First-principles data

Formula  Symmetry  System  Method  Remark  Result
Ti2Nb4CN5  P1, no. 1  boron-for-nitrogen substitution (site 1 of 5), 1 in 15  r2SCAN  -  lattice parameter a 4.375 Å; cell length b 5.379 Å; lattice parameter c 6.202 Å; mean dopant–neighbour distance over the 6 closest atoms 2.173 Å; relative change in volume per atom 0.801 %
(11-20)-oriented ZnNbF6 surface  R-3, no. 148  10.5 Å film  r2SCAN+rVV10  -  surface formation energy 0.7 J m⁻²
(010)-oriented Sc4BBrCl4 surface  C2/m, no. 12  5.3 Å film  r2SCAN  -  work function φ 2.6 eV
CaRuCuSi2  -  film with its surfaces parallel to the (100) planes, about 8 Å thick, with Mg for the outermost Ca  PBEsol  -  work function φ 4.5 eV
(010)-oriented Ti3TaW4 surface  Cmm2, no. 35  9.0 Å film  HISS  -  work function φ 4.9 eV
Cd3ZnTe4  Pmc21, no. 26  neutral tellurium monovacancy (site 4 of 4), 32-atom cell, from the pure elements  PBEsol  -  ΔE_f 2.7 eV
Zr2NbCN2  I4/mmm  -  TM  doubtful: it includes the strain energy of another functional's geometry  formation energy from the elements -1.5 eV/atom
PtAuGa2  -  film with its surfaces parallel to the (110) planes, about 9 Å thick (on the ordered crystal's own axes)  HSEsol  -  calculated band gap 0.0 eV
In4NP2As  Pmm2, no. 25  -  r2SCAN  -  DOS near E_F (about ±0.4 eV) 0.032 states/eV per atom
Pt2Ge  I4/mmm, no. 139  antimony-for-germanium substitution, 1 in 8  HSE06  -  DOS near E_F (about ±0.4 eV) 0.225 states/eV per atom
LaBiO2Te  I4mm, no. 107  lead-for-bismuth substitution, 1 in 5  HSE06  -  calculated maximum gap around the Fermi energy 1.613 eV; calculated highest occupied to lowest unoccupied eigenvalue gap 0.000 eV
LaMnSiN  P4/nmm, no. 129  iron-for-manganese substitution, 1 in 8  HSE06  -  DOS near E_F (about ±0.4 eV) 0.341 states/eV per atom; electron spin polarization in an energy window around E_F -12.26 %; M_tot per cell 24.51 μ_B; largest local magnetic moment (spin contribution) 3.571 μ_B